Crystal; Space group; Case; Theory; Remark; Nearest-neighbor F-Y distance (charge state 0) [Å]; Displacement of F from the lattice site in charge state 0 [Å]
cubic Y2O3; Ia-3; fluorine dopant on an oxygen site; r2SCAN; this charge state isn't settled; 2.36; 0.05